DFT results

PBEsol gives substitutional manganese on the hafnium site (Mn_Hf) in rock-salt hafnium(III) nitride (Mn doping level: 6.25%) a unit cell dimension a of 4.494 angstrom, a doped-site bond distance d_avg, averaged over the 6 nearest neighbours of 2.259 angstrom and a per-atom volume change ΔV/V0 of -0.507 %.

HSEsol predicts that the (100) surface plane of MnCo3 [I4/mmm, No. 139] (5.2 Å thick film) has a magnetization M of 2.44 μB per atom.

r2SCAN predicts that Sb substituting for Si (site 1 of 2) in SnSi3C2Ge2 [C2] (1 in 18) has a calculated widest band gap in the vicinity of the Fermi level of 0.562 eV and a calculated ε(lowest unoccupied) − ε(highest occupied) of 0.000 eV.

SCAN gives Hf4AlC2Se [P-6m2, No. 187] an average DOS within approximately ±0.4 eV of the Fermi level of 0.229 states/eV per atom.

M06-SX gives GeNO2 [Pm] a calculated widest band gap in the vicinity of the Fermi level of 6.164 eV and a calculated ε(lowest unoccupied) − ε(highest occupied) of 6.164 eV.

vdW-DF2 gives the (110) surface plane of Y3RuAu2 [P4/mmm, No. 123] (9.8 Å thick film) a WF of 3.83 eV.

PBEsol gives substitutional barium on the lanthanum site (Ba_La) in MgLa2SnO6 [R-3, No. 148] (1/6 substitution) a substitutional energy of 3.70 eV.

r²SCAN+D3(BJ)-ATM predicts that β1-K2ThF6 has a calculated widest band gap in the vicinity of the Fermi level of 7.274 eV and a calculated ε(lowest unoccupied) − ε(highest occupied) of 7.274 eV.

r²SCAN+D4 predicts that a neutral missing lithium atom (V_Li) in lithium fluoride [I4/mmm, No. 139] (32-atom supercell at -1.6% (001) epitaxial strain) has a total spin magnetic moment of the cell of 1 μB and a largest on-site spin moment of 0.095 μB.

r2SCAN predicts that a neutral germanium self-interstitial (Ge_i) in CoNi6Ge4 [P3m1, No. 156] (33 atoms per supercell) (remark: doubtful: the average over energy may be far from the value at the Fermi level itself, and can even change the other way) has an average DOS within approximately ±0.4 eV of the Fermi level of 0.518 states/eV per atom.

LDA gives a neutral F interstitial in RbBeCl3 [Cmc21] (30-atom cell) a total spin magnetic moment of the cell of 1 μB and a largest on-site spin moment of 0.361 μB.

PBEsol predicts that the (110) surface plane of MnNi2Al3 [P4/mmm, No. 123] (5.9 Å thick film) has a surface energy per unit area of 1.97 J/m2.

optB88-vdW gives Rb2NbCl6 [Fm-3m, No. 225] (remark: doubtful: the average over energy may be far from the value at the Fermi level itself, and can even change the other way) an average DOS within approximately ±0.4 eV of the Fermi level of 0.802 states/eV per atom.

HSE06 predicts that KLi2LaI6 [R3, No. 146] has a calculated band gap Eg of 4.49 eV.

TM gives In2Ga2ZnCuO8 [Pm, No. 6] (remark: doubtful: it includes the strain energy of another functional's geometry) an E_form of -1.57 eV atom⁻¹.

rev-vdW-DF2 gives Sb3AsS6 [Pmc21] a calculated lowest direct band-gap energy E_dir of 0.897 eV.

r2SCAN predicts that Pt2BiTe3 [P-3m1, No. 164] has a unit cell dimension a of 8.166 angstrom and a c-axis length of 5.428 angstrom.

r2SCAN predicts that kieserite-type H2MnSeO5 (remark: not the ground state) has a largest on-site spin moment of 4.364 μB.

r2SCAN gives ordered TaW4.5Mo0.5 [P-3m1, No. 164] a unit cell dimension a of 4.498 angstrom, a c-axis length of 11.06 angstrom, a density of 18.10 g cm⁻³, a mean NN distance of 2.740 angstrom and a min. internuclear distance of 2.724 angstrom.

r2SCAN gives the (100) surface plane of LaNi2SnP [P4/nmm, No. 129] (8.5 Å thick film) a mean NN distance of 2.498 angstrom, a film thickness (nucleus to nucleus) of 7.124 angstrom and a min. internuclear distance of 2.188 angstrom.

HSE06 gives a neutral missing palladium atom (V_Pd) (10-fold site) in Pd7ZnAs2Te2 [I4/mmm, No. 139] (relative to the pure elements, supercell of 24 atoms) (remark: doubtful: it includes the strain energy of another functional's geometry) an energy of formation of 1.88 eV.

HSE06 gives the (100) surface plane of MgPbS2 [C2/m, No. 12] (22.5 Å thick film) a surface energy per unit area of 0.13 J/m2.

rMS-RPBEl predicts that a (100) slab of Rh2CoSe6 (~9 Å thick, indexed on the ordered crystal's axes, outermost Se replaced by Te) has a calculated band gap Eg of 0.00 eV.

r2SCAN predicts that Cu3VSe2S2 [Cmm2, No. 35] has an E_form of -0.66 eV atom⁻¹.

PBEsol predicts that the (10-10) surface of Y2HfN3 [P-3m1] (8.6 Å film) has a surface energy per unit area of 2.46 J/m2.

vdW-DF-cx gives V2W2BC3 [Cm] (remark: doubtful: it includes the strain energy of another functional's geometry) an E_form of -0.01 eV atom⁻¹.

r²SCAN+rVV10 gives a neutral oxygen self-interstitial (O_i) in calcite-type iron(III) borate (relative to the pure elements, supercell of 40 atoms) (remark: doubtful: it includes the strain energy of another functional's geometry) an energy of formation of 3.07 eV.

LDA (VWN) predicts that a (001) film of ScZnIn2 (about 7 Å thick ({0001} on the underlying hexagonal axes)) (remark: doubtful) has an average DOS within approximately ±0.2 eV of the Fermi level of 0.695 states/eV per atom.

rVV10 gives a nanosheet of MgMn2O8 [P-3m1, No. 164] (3 ML) a cleavage energy of 0.35 J/m2.

HSE06 gives a neutral O vacancy (3-fold site) in H8CdCuO4Cl4 [P-1] (36-atom cell) (remark: doubtful) a calculated widest band gap in the vicinity of the Fermi level of 2.925 eV.

PET-OMat-S (machine-learned potential) gives Fe3Co5Pt [Imm2] a θD from elastic constants of 372.6 K.

PET-OMat-S (machine-learned potential) gives AgCuAu2Sn2 [Cmme, No. 67] an average volume per atom of 19.9 Å³/atom.